With DFT-r2SCAN, we obtain for ordered Sn₀.₂₅Si₀.₂₅Ge₀.₅ (Cm) an E_mix (ref. SiGe and SnGe, both P63mc) of 17.33 meV/atom.